Calculated properties

An In atom (with a share of the trapped electrons; neighbours O at 2.07, 2.08 and 2.20 Å; nearest metal Zn at 3.06 Å; 2.7 Å from the defect) at interstitial H (charge -1; as a hydroxyl; nearest metals In at 2.6 Å, In at 2.6 Å, In at 2.6 Å, In at 2.7 Å and In at 3.4 Å) in In-Ga-Zn oxide (amorphous, 10:1:1 metal atomic ratio) was studied in HSE06 on r2SCAN geometries (remark: such values missed their lab check, which had only other elements; a learned potential made the glass; it may ionize in a larger cell; metals trap two of the electrons, and in HSE06 such forms are almost never as stable as charge +1), where its ¹¹⁵In NMR quadrupolar coupling parameter C_Q equals 254 MHz and its asymmetry parameter of the nuclear quadrupole interaction equals 0.42.
A self-supporting film (orientation (110), thickness 0.75 nm) of cubic CoSi2 (cobalt disilicide) (Fm-3m, cubic) (slab of 4 atomic layers, ordered N adlayer (5 atoms/nm²) on the top surface) was studied in PBEsol on rescaled r2SCAN geometries, where its DOS(EF) normalised by the number of atoms in the conductor equals 0.563 states/(eV atom).
Within DFT-LDA, Pca2₁ ZrO2 with 6.25% Ge on the cation sites (biaxially strained (-1%) (001) film, single Zr30Ge2O64 SQS, coherent polarization reversal, O-crossing path through Pbcm (cation planes traversed)) (remark: not checked against measurements) is found to have a ΔEsw (switching barrier) of 129.5 meV per formula unit, an energy offset of the reversed-polarization state from the starting state, without dopant migration of 0.5 meV per formula unit and a c-axis spontaneous polarization, half the polarization change on switching of 74.7 μC/cm2.
Within transition-state theory on rev-vdW-DF2//r2SCAN+rVV10, the reaction Si-H* + BCl3 → Si-BCl2* + HCl (ligand exchange on a hydrogen-ended surface) on Si0.5Ge0.5(100)-(2×1), with one H on each dimer atom (1.22 nm² cell) (remark: not checked against measurements; one random arrangement of the alloy) is found to have a log10[k(300 °C)/s⁻¹], starting from the adsorbed state of 0.8 and a log10[k(400 °C)/s⁻¹], starting from the adsorbed state of 2.5.
Within optB88-vdW//rev-vdW-DF2, CHOH adsorbed on N/Ti-terminated TiN(100) (remark: the same calculation in rev-vdW-DF2 missed its lab check) is found to have a ΔE_form with CH4, H2O and H2 gases as the energy reference of 2.05 eV.
gaseous MgH(OH) (name: hydrido(hydroxo)magnesium) was studied in ωB97X-D3(BJ), where its Mg–H interatomic distance (central atom to ligand) equals 1.690 Å, its Mg–O distance equals 1.766 Å and its hydrogen–magnesium–oxygen angle equals 180 degrees.
CH3CH on W(110) was studied in RPBE//rev-vdW-DF2 (remark: the same calculation in rev-vdW-DF2 missed its lab check), where its energy of formation from CH4(g) and H2(g) equals 1.48 eV.
a freestanding (01-12)-oriented α-Al2O3 (corundum structure, R-3c) film 5 cation layers thick (Miller indices referred to a 4.8 × 4.8 × 13.0 Å cell, clean surface) was studied in r2SCAN+rVV10 (remark: not checked against measurements), where its diagonal component of the surface stress tensor along the 4.75 Å cell edge (tension positive) equals -1.14 N/m, its surface stress component perpendicular to the 4.75 Å axis (positive in tension) equals 0.87 N/m and its absolute in-plane shear surface stress parallel to the 4.75 Å cell edge equals 0.55 N/m.
Within r2SCAN+rVV10 with PBEsol's Born charges and ε∞, a perovskite (BaTiO3)_8 cell with 1 O missing and Ba occupying 1 of the Ti positions (stress-free monoclinic cell (Cm), most stable ordering examined, a ≤ b ≤ c in pseudocubic notation, constant-strain values for one domain at 0 K) (remark: this method missed its lab check; seems to include a switch that may be irreversible; the cell is polar, so this may be a frozen ferroelectric's response) is found to have a dielectric constant along b between fields of ±1 MV/cm of 71.3, a field-induced polarization at 1 MV/cm along the b axis, for the stiffer field polarity of 4.55 μC/cm2, a volumetric capacitive energy density at 1 MV cm⁻¹ along b, for the field sign giving the smaller induced polarization of 2.19 J/cm³, a ΔPb from 0 to 1 MV/cm (E ∥ b, softer sense) of 7.90 μC/cm2 and a stored energy density ∫E dP from 0 to 1 MV/cm along b, on the softer side of the P–E curve of 2.76 J/cm³.
the reaction NiH(tmeda)Cl* + H* → Ni(tmeda)Cl* + H2* on Ni(111) (tmeda: tetramethylethylenediamine) was studied in RPBE//rev-vdW-DF2 (remark: this method puts whole depositions too far uphill), where its reaction energy for separately adsorbed reactants and products equals 0.72 eV.
An O atom (bonded to 1 In and 2 Ga; 2.75 Å from the defect) at an O vacancy (charge 0; the missing O was bonded to 2 In and 1 Zn; nearest metals Zn at 1.7 Å, In at 1.8 Å, In at 2.3 Å, Ga at 3.2 Å and Ga at 3.2 Å) in amorphous InGaZnO4 cooled from the melt at 270 K/ps was studied in LAK on r2SCAN geometries (remark: such values missed their lab check; a learned potential made the glass; the sign means little, as η is near 1), where its ¹⁷O QCC (C_Q) equals 4.16 MHz.
Within transition-state theory on HSE06-D3(BJ)//r2SCAN+rVV10, the reaction O-[C3H9Si]* + HfCp2Cl2 → O-Hf(C5H5)2Cl* + [C3H9Si]Cl (HfCp2Cl2 = dichlorobis(cyclopentadienyl)hafnium) at a full inhibitor layer of (dimethylamino)trimethylsilane (bound by SiMe3(NMe2) + H* → SiC3H9* + C2H7N; 2.5 per nm²), less one molecule per cell, on amorphous HfO2 surface with an OH density of 6.7 nm⁻² (10 Pa gas pressure, 1.19 nm² cell) (remark: not checked against measurements; one patch of a glass that a learned potential made; with estimated vibrations) is found to have a log10 of the site-normalised net rate (s⁻¹) at 150 °C, parallel reactions not considered of -22.1, a log10 of the site-normalised net rate (s⁻¹) at 250 °C, parallel reactions not considered of -17.1 and a log10 of the site-normalised net rate (s⁻¹) at 350 °C, parallel reactions not considered of -14.4.